Calculated properties

Within rev-vdW-DF2//r²SCAN+rVV10, the reaction Hf(NMe2)4 → Hf(NMe2)3* + NMe2* (dissociative adsorption) on O(2×1)/W(110) (θ = 0.50 ML, threefold hollow) (surface supercell of 1.13 nm²) (remark: not checked against measurements) is found to have a reaction energy (from the separated reactants to the product) of -2.66 eV and a reaction energy (from the separated reactants to the product, at the best site found) of -3.05 eV.

Within LAK on r²SCAN geometries, an In atom (bonded to 5 O; 3.85 Å from the defect) at an O vacancy (charge 0; the missing O was bonded to 3 In and 1 Zn; nearest metals Zn at 1.7 Å, In at 2.1 Å, In at 2.1 Å, In at 2.6 Å and In at 3.5 Å) in In-Ga-Zn oxide (amorphous, 2:1:1 metal atomic ratio) (remark: such values missed their lab check, which had only other elements; a learned potential made the glass; the sign means little, as η is near 1) is found to have a quadrupole coupling C_Q of ¹¹⁵In of 168 MHz.

Within r2SCAN, an In atom (bonded to 6 O; 2.66 Å from the defect) at an O vacancy (charge 0; the missing O was bonded to 3 In and 1 Zn; nearest metals Zn at 1.5 Å, In at 2.0 Å, In at 2.4 Å, In at 2.7 Å and In at 3.4 Å) in In-Ga-Zn oxide (amorphous, 3:1:2 metal atomic ratio) (remark: not checked against measurements; a learned potential made the glass; includes a lasting rearrangement of the glass; with the core hole its sign may differ) is found to have an initial-state In 1s binding-energy shift (relative to its element's mean in the defect-free film) of -0.20 eV and an initial-state In 1s binding-energy shift (relative to the same atom without the defect) of -0.22 eV.

RuO4 adsorbed on a full inhibitor layer of HCOOH (bound by HCOOH + NH2* → CHO2* + NH3; 4.3 per nm²), less one molecule per cell, on amorphous Si<sub>3</sub>N<sub>4</sub>, surface groups: 4.3 NH<sub>2</sub>/nm² + 4.3 NH/nm² (supercell area of 1.16 nm²) was studied in rev-vdW-DF2//r²SCAN+rVV10 (remark: not checked against measurements; one patch of a glass that a learned potential made; the slab has a lower form), where its molecular adsorption energy (negative if bound) equals -0.52 eV.

Within r2SCAN, an O atom (bonded to 2 In and 1 Ga; 2.77 Å from the defect) at an O vacancy holding one H (charge +1; as H on metal; the missing O was bonded to 1 In and 2 Ga; nearest metals Ga at 1.8 Å, Ga at 1.8 Å, In at 2.2 Å, Zn at 3.4 Å and In at 3.4 Å) in low-density a-InGaZnO<sub>4</sub> model with ρ = 5.53 g·cm⁻³ (remark: such values missed their lab check; a learned potential made the glass; the sign means little, as η is near 1) is found to have a quadrupole coupling C_Q of ¹⁷O of 3.99 MHz and a field-gradient asymmetry η of 0.95.

Within transition-state theory with Eckart tunneling on PBE0-D3(BJ)//ωB97X-D3(BJ), the gas-phase reaction MoOF4 + SiH(NH2)3 → MoH(OSi(NH2)3)F4 (second reactant: a molecular model of a hydride on nitride; surface modeled: silicon nitride) (remark: not checked against measurements; another of the model's groups binds in the highest saddle, which may lie too low) is found to have a log10 of the rate constant in cm³ molecule⁻¹ s⁻¹ (100 °C, high-pressure limit) of -24.1, a log10 of the rate constant in cm³ molecule⁻¹ s⁻¹ (200 °C, high-pressure limit) of -22.5, a log10 of the rate constant in cm³ molecule⁻¹ s⁻¹ (300 °C, high-pressure limit) of -21.3 and a log10 of the rate constant in cm³ molecule⁻¹ s⁻¹ (400 °C, high-pressure limit) of -20.5.

Within DD-r²SCAN, In on the Hf site in baddeleyite-type HfO<sub>2</sub> (minimum-energy configuration at every charge state) (remark: not checked against measurements) is found to have a lowest principal value of the elastic dipole (positive if it expands the crystal) (charge -1, Fermi level at the valence band top) of 2.9 eV, a middle principal value of the elastic dipole (positive if it expands the crystal) (charge -1, Fermi level at the valence band top) of 3.4 eV and a highest principal value of the elastic dipole (positive if it expands the crystal) (charge -1, Fermi level at the valence band top) of 7.7 eV.

Ge–Si oxidation by H<sub>2</sub>O<sub>2</sub>(aq) in SiGe modeled as the GeH<sub>2</sub>(SiH<sub>3</sub>)-SiH<sub>3</sub> cluster (extra explicit H2O: 3, etchant: 1 mol/L, reaction type: multistep oxidation) was studied in DLPNO-CCSD(T)/CBS//B3LYP-D4 plus ωB97M-V/SMD solvation (remark: this method missed its lab check; the change with temperature is unreliable; ωB97M-V's barriers for Ge and SiGe are far above those from measured etch rates), where its log10 of the Eyring rate per bond in s⁻¹ (80 °C, 1 mol/L of etchant) equals -8.6.